GGA-PBEsol predicts that NaMg2AlSe4 [#121] has a static εr of 7.4.